crystal & symmetry & case & functional & remark & electron affinity [eV] & observed \\
\hline
MgI2 & - & Cl at the I position in a sheet, substituted fraction x = 1/24 & PBEsol & - & 2.7 & - \\
tetragonal SrFe2As2 & I4/mmm, #139 & (101) facet, 3.7 Å thick film & PBEsol & - & 4.3 & - \\
orthorhombic TiO2 & Pnma, #62 & (001) facet, 9.0 Å thick film & r2SCAN & - & 3.9 & TiO2 (rutile, P42/mnm): electron affinity = 3.9 eV (approximate) \\
orthorhombic ordered In0.5Ga0.5Sb & Pmn21, #31 & (100) facet, 8.9 Å thick film & r2SCAN & - & 3.9 & - \\
rhombohedral ordered GaTe0.5Se0.5 & R3m, #160 & free-standing 2D crystal, 4 layers thick & HSE06@PBE & doubtful & 3.6 & - \\
AlAs & - & (110) film, about 14 Å thick, with Sb for the outermost As & PBEsol+D3(BJ) & - & 4.5 & - \\
antifluorite Li2O & - & (111) facet, 5.3 Å thick film & r2SCAN & - & 0.8 & - \\
Hg2Zn3S4Se & Imm2 & (010) surface, 7.9 Å film & vdW-DF-cx & - & 4.2 & - \\